DFT results

Q: What does r²SCAN+rVV10 give for a surface In atom (bonded to 4 O; 4.3 Å below the adsorbate-free surface's top heavy atom) beside the adsorbed product of the step O-H* + O-GaMe2* → (O)2GaMe* + CH4 (earlier: GaMe3 binds at O-H and loses Me as CH4) on amorphous InGaZnO4 with 6.9 OH per nm² (coverage 0.86 per nm²) (remark: one small patch, and a learned potential made the glass; the surface is metastable, as it has a lower form; the product may have lower forms)?
A: The length of the shortest indium–oxygen bond is 2.05 Å and the largest bond length d(In–O) is 2.14 Å.

Task: estimate the r²SCAN+rVV10 result for a surface In atom (bonded to 6 O; 0.8 Å below the surface's top heavy atom) of pristine bixbyite-type In₂O₃(111).
Answer: length of the shortest indium–oxygen bond 2.15 Å and largest bond length d(In–O) 2.26 Å